[r2SCAN+rVV10 with HSE06 band edges] orthorhombic In2Se3 (Imm2, orthorhombic), substitutional O on the Se site (OSe), site 4d at 0 0.35 0.21: zero phonon line (electron capture at charge +1) = 0.95 eV, relaxation energy (electron capture at charge +1) = 0.55 eV, mean phonon energy (electron capture at charge +1) = 18 meV, lower bound on the Huang Rhys factor (electron capture at charge +1) = 30.0, classical barrier to nonradiative capture (electron capture at charge +1) = 0.07 eV
[HSE] hexagonal Ca(OH)Cl(11-20) surface (P6_3mc, hexagonal), Ca(OH)Cl-terminated, with Ca(OH)Cl beneath, from the bulk band edges: ionization potential = 7.51 eV